formula & method & remark & nearest-neighbor Ti–S distance in charge state -1 [Å] & Ti Bader charge, charge state -1 [e] & nearest-neighbor H–S distance in charge state -1 [Å] & height of the H atom above the outermost atomic plane (q = -1) [Å] & H Bader charge, charge state -1 [e] \\
\hline
Ti-doped 2H-WS2 monolayer (free-standing) with Ti replacing W and a neighbouring adsorbed H atom & DFT-HSE06 & the same atoms are lower as another defect; such sites, shapes and spins missed their lab check & 2.39 & 1.66 & 1.35 & 1.20 & 0.05 \\